Calculated properties

Task: estimate the r²SCAN result for a free-standing 0.58 nm diameter [10-10] nanowire of TaSi2 (space group P6222) (15 atoms per repeat, as Ta5Si10).
Answer: share of the bulk's bonds lost in the ideal cut (bonds of up to 3.13 Å) 40 % and share of undercoordinated atoms in the ideal cut 100 %

Q: What does r²SCAN give for a free-standing 0.77 nm diameter [110] nanowire of Ru2Al3 (space group I4/mmm) (15 atoms per repeat, as Al9Ru6)?
A: The share of the bulk's bonds lost in the ideal cut (bonds of up to 3.18 Å) is 34 % and the share of undercoordinated atoms in the ideal cut is 93 %.

Task: estimate the r²SCAN result for a freestanding 0.47-nm-diameter nanowire oriented along the [110] direction of Al<sub>3</sub>Ti (space group I4/mmm) (tI8 D0₂₂ lattice, 6 atoms per period along the axis, as Al<sub>4</sub>Ti<sub>2</sub>).
Answer: share of the bulk's bonds lost in the ideal cut (bonds of up to 3.24 Å) 56 % and share of undercoordinated atoms in the ideal cut 100 %

Q: What does r²SCAN give for a freestanding 0.87-nm-diameter nanowire oriented along the [111] direction of OsSi (space group Pm-3m) (24 atoms/cell, cell formula Os<sub>12</sub>Si<sub>12</sub>)?
A: The share of the bulk's bonds lost in the ideal cut (bonds of up to 3.05 Å) is 29 % and the share of undercoordinated atoms in the ideal cut is 75 %.

Task: estimate the r²SCAN result for a freestanding 0.78-nm-diameter nanowire oriented along the [10-10] direction of Ti (space group P6<sub>3</sub>/mmc) (14 atoms per unit cell).
Answer: share of the bulk's bonds lost in the ideal cut (bonds of up to 3.45 Å) 36 % and share of undercoordinated atoms in the ideal cut 93 %

Q: What does r²SCAN give for a freestanding 0.65-nm-diameter nanowire oriented along the [110] direction of Ta<sub>2</sub>Si (space group I4/mcm) (18 atoms/cell, cell formula Ta<sub>12</sub>Si<sub>6</sub>)?
A: The share of the bulk's bonds lost in the ideal cut (bonds of up to 3.16 Å) is 36 % and the share of undercoordinated atoms in the ideal cut is 89 %.

Q: What does r²SCAN give for a freestanding 1.05-nm-diameter nanowire oriented along the [100] direction of Al<sub>3</sub>Hf (space group I4/mmm) (tI8 D0₂₂ lattice, 20 atoms per period along the axis, as Al<sub>15</sub>Hf<sub>5</sub>)?
A: The share of the bulk's bonds lost in the ideal cut (bonds of up to 3.33 Å) is 28 % and the share of undercoordinated atoms in the ideal cut is 70 %.

Task: estimate the r²SCAN result for a free-standing 0.45 nm diameter [111] nanowire of Nb3Al (space group Pm-3n) (8 atoms per repeat, as Al2Nb6).
Answer: share of the bulk's bonds lost in the ideal cut (bonds of up to 3.49 Å) 63 % and share of undercoordinated atoms in the ideal cut 100 %